DFT results

| Compound | Space group | Method | Result |
|---|---|---|---|
| cubic cobalt ditelluride | No. 205 | OFR2 | electronic density of states near the Fermi level (within about 0.4 eV) 0.708 states/eV per atom |
| Sr2PtP | Amm2 | PBEsol | electronic density of states near the Fermi level (within about 0.2 eV) 0.587 states/eV per atom; mean Fermi velocity ⟨v_F⟩ 3.029 10⁵ m/s; G_VRH 25.92 GPa; Young's modulus (Voigt–Reuss–Hill average) 67.06 GPa; direction-averaged Drude plasma frequency 2.663 eV; orientationally averaged ρλ figure of merit 25.18 10⁻¹⁶ Ω m² |